DFT results

At the DFT-PBEsol level, monoclinic Cu2ZnIn2Se2S3 (space group Cm) shows a shear modulus (VRH average) of 25.82 GPa, a VRH-averaged elastic modulus E of 69.01 GPa, an ω_max(Γ) of the simulation cell of 315.9 cm^-1, a mixing enthalpy with respect to Cm Cu2ZnIn2Se5 and Cm Cu2ZnIn2S5 of 6.686 meV per atom, an isotropic Poisson ratio (VRH) of 0.337 and an aggregate compressional wave velocity VP of 4.502 km s⁻¹. At the DFT (r2SCAN) level, trigonal HfMoCN (space group P31m) shows a length of lattice vector a of 5.292 Å and a c lattice constant of 5.900 Å. According to MACE-MPA-0 (machine-learned potential), trigonal RhPt4Cu7 (space group P-3m1) has a bulk modulus B of 188 GPa. According to DFT (LDA), a slab cut parallel to the (110) plane of Y3Zn2Ga (approximately 8 Å thick, with In on the outermost Ga sites) has a density of states N(E) averaged over approximately EF ± 0.2 eV of 0.824 states/eV per atom. At the hybrid DFT (HSE06) level, a (101) slab of tetragonal Ti5Zn4Al (space group P4/mmm) (film thickness 8.3 Å) shows a magnetic moment per atom of 0.68 μB/atom. According to DFT-PBEsol, a neutral Ge vacancy in La2AuGe (space group P21/m) (32-atom cell) has a density of states N(E) averaged over approximately EF ± 0.4 eV of 1.018 states/eV per atom. At the BEEF-vdW level, a C substitutional on O (3-fold site) in M-YTaO4 (6.25% C doping) shows a M_tot per cell of 2 μ_B and a largest single-site spin moment (m_max) of 0.694 μ_B. At the AM05 level, monoclinic Mg5NiRh5P (space group C2/m) (near configuration) shows a density of states N(E) averaged over approximately EF ± 0.4 eV of 0.335 states/eV per atom.